{"compound": "InGaBi2", "space_group": "P-4m2", "system": "Sn substituting for Ga, 12.5% Sn", "method": "DFT (PBE)", "remark": "doubtful: the k-mesh, or the interpolation on it, may be too coarse", "density of states within about 0.4 eV of the Fermi energy [states/eV per atom]": 0.356}
{"compound": "CdZnO2", "space_group": "P3m1", "system": "substitutional N on the O site (next to 1 Cd and 3 Zn), 1 in 18", "method": "DFT (PBEsol)", "remark": "doubtful: the moment doesn't fit the electron count, so bands are partly filled on this k-mesh", "calculated highest occupied to lowest unoccupied eigenvalue gap [eV]": 0.000}
{"compound": "CuAuSn", "space_group": "I4/mmm", "system": "(001)-oriented surface, 6.5 Å film", "method": "WC", "density of states within about 0.2 eV of the Fermi energy [states/eV per atom]": 0.321}
{"compound": "Al4GaP3As2", "space_group": "Cm", "method": "DFT (PBEsol)", "a-axis length [Å]": 6.787, "lattice parameter b [Å]": 3.932, "c-axis lattice parameter [Å]": 16.16, "crystallographic density D_x [g/cm³]": 3.269, "average nearest-neighbor distance [Å]": 2.387, "mean nearest-neighbour (NN) distance of aluminum for a coordination number of 4 [Å]": 2.403}